Within HSE06 on r2SCAN+rVV10 geometries, layered hexagonal (held flat) Al0.67Sc0.33N with Mg on 6.25% of the cation sites and compensating vacancies on 2.08% of the N sites (stress-free, one quasi-random Al29Sc16Mg3N47 cell) (remark: not checked against measurements) is found to have a valence band offset relative to the wurtzite phase (anion-aligned) of 1.10 eV and a lowest unoccupied level relative to that of the wurtzite phase, aligned at the anions of -0.17 eV. Li2ZnSi [P63/mmc] (r2SCAN structure) was studied in r²SCAN, where its ρλ along the a axis at constant λ equals 32.6 ×10⁻¹⁶ Ω m², its resistivity–mean free path product for transport along c, constant-λ approximation equals 140 ×10⁻¹⁶ Ω m² and its product of bulk resistivity and electron mean free path ρ0λ (constant λ, conductivity averaged over directions) equals 43.8 ×10⁻¹⁶ Ω m². Within optB88-vdW//rev-vdW-DF2, CH3CH(CH3)C(CH3)CH3 on Ru(0001) (remark: the same calculation in rev-vdW-DF2 missed its lab check; some starts fell apart, so it may be short-lived) is found to have a ΔE_form (ref. CH4(g) and H2(g)) of 3.17 eV. Within rev-vdW-DF2, NH adsorbed on the Rh(111) surface with 6.0 preadsorbed NH per nm² (cell cross-section 1.01 nm^2) is found to have a nearest surface Rh distance from adsorbate N of 1.96 angstrom and a d(N–H) in the adsorbate of 1.03 angstrom. The reaction AsH3 → AsH2* + H* (with the H going to the surface's O, opening one of the surface's Si-O bonds) on amorphous SiO2 with 4.1 OH per nm² (1.45 nm² cell) was studied in r2SCAN+rVV10 (remark: one patch of a glass that a learned potential made; the slab has a lower form), where its net Bader charge of the reacting Si atom at the TS equals 3.24 e, its net Bader charge of the reacting O atom at the TS equals -1.58 e, its net Bader charge of the reacting As atom at the TS equals 0.05 e and its net Bader charge of the reacting H atom at the TS equals 0.52 e. Vacancy-mediated migration of titanium in NW2 [I41/amd] (on the W sublattice, in a pair with one W vacancy) was studied in HSE06 on r2SCAN geometries (remark: not checked against measurements; may be off by 1 eV or more, as the host rearranges round the W vacancy; the host's order may not be its lowest; a hybrid on so coarse a k-mesh is unreliable in a metal; activation energies built on it missed their lab check), where its Em (3D) equals 6.40 eV and its E_saddle,max (solute hops) − E_min (solute–vacancy pair) equals 6.40 eV. SiH3SiHSiH3 on Si-terminated C54 TiSi2(111) with a preadsorbed bromine density of 8.8 × 10¹⁴ atoms/cm² (cell cross-section 1.36 nm^2) was studied in rev-vdW-DF2 (remark: the surface itself rearranges; the layer rearranges into a higher form than its reference, and a lower one may exist; the layer has a lower arrangement that the search missed; the search may have missed a lower arrangement of the layer; may include a further rebuilding of the surface; the layer is metastable), where its sum of net atomic Bader charges over the adsorbate equals 0.25 e, its ΔΦ_ads equals -0.17 eV and its highest harmonic wavenumber of the adsorbate equals 2175 cm^-1. Within ωB97M-V/SMD//B3LYP-D4, the first intermediate in the aqueous cleavage of the Si-O bond of SiF3-OB(OH)2 (a cluster model of borosilicate glass) by acid hydrolysis with H3O⁺ (3 further explicit waters, etchant at 1 mol/L, associative path; at this point: adduct) is found to have a Si-O Wiberg bond order (bond to the leaving group) of 0.67, a charge of the central Si in Knizia's intrinsic atomic orbital scheme of 2.06 e and a q_IAO(leaving O) of -0.88 e. interstitial H in amorphous In-Ga-Zn oxide (In:Ga:Zn = 1:1:4) (156-atom sample no. 5, Fermi level at the conduction band minimum, against ½H2) was studied in HSE06 (remark: a learned potential made the glass; the activation energy is too high, to judge by measurements), where its formation plus migration energy for long-range diffusion, from the lowest-energy site, charge state +1 equals 0.48 eV. Within scalar-relativistic Hartree-Fock, a single gas-phase pair of neutral Be and Hf atoms (head-on approach along the lowest potential curve found, at the stated c.m. energy) (remark: not checked against measurements; lacks spin-orbit coupling, which matters here) is found to have a distance of closest approach r0 at E = 1 eV of 1.965 angstrom, a distance of closest approach r0 at E = 3 eV of 1.741 angstrom, a distance of closest approach r0 at E = 10 eV of 1.362 angstrom, a distance of closest approach r0 at E = 30 eV of 1.063 angstrom and a distance of closest approach r0 at E = 100 eV of 0.798 angstrom. Within rev-vdW-DF2 on r2SCAN+rVV10 geometries, the reaction Si-O + H2 → Si-H + H-O of one molecule with one Si-O bond in amorphous SiO2 with one OH group per six Si atoms (Si36O75H6 model) (one representative site, d(Si–O) = 1.61 Å, ∠Si–O–Si = 134°, attacked Si bound to 4 O, leaving O to 2 Si) (remark: the same calculation in r2SCAN+rVV10 missed its lab check on reaction energies; the glass is a bond-switching model) is found to have a net reaction energy E_rxn (reference: molecule in vacuum and empty glass matrix, negative values favorable) of 1.32 eV. Within scalar-relativistic r2SCAN, a single gas-phase pair of neutral Al and Zn atoms (lowest electronic state found, classical scattering, repulsive part of the potential, Zn projectile on a stationary Al target, lab-frame energy) (remark: not checked against measurements) is found to have a nuclear stopping power per unit atomic number density at 342 eV of 415 eV Å², a nuclear stopping power per unit atomic number density at 1027 eV of 744 eV Å², a nuclear stopping power per unit atomic number density at 3423 eV of 1220 eV Å² and a nuclear stopping power per unit atomic number density at 10269 eV of 1690 eV Å².